Task: estimate the HSEsol result for N(O) (next to 1 I) in Rb₂O₆IBr (space group R3m) (with 16.7% nitrogen) (remark: doubtful).
Answer: calculated max. energy gap near EF 2.053 eV